r²SCAN+rVV10 gives Nb on Sb's site in stibnite Sb2S3 (Pnma) (on the 4c site with 5 S neighbours at a mean 2.70 Å) a distance between Nb and its nearest neighbor S in the -2 charge state of 2.41 Å, a displacement of Nb from the lattice site in charge state -2 of 0.20 Å, a distance between Nb and its nearest neighbor S in the -4 charge state of 2.44 Å and a displacement of Nb from the lattice site in charge state -4 of 0.29 Å.